Computed values

Task: estimate the HISS result for V_O+F near the SiO2/4H-SiC polar-face interfaces (2.6 Å into the amorphous SiO2 from interface 1, the Si face, (0001), of 4H-SiC against SiO2) (remark: one site in one model; the passivant doesn't stay bonded at the defect; a nearby site is lower; a lower state of another sort isn't counted; not checked against measurements).
Answer: binding energy (positive if bound) relative to a free F atom (charge 0 before and after) 5.05 eV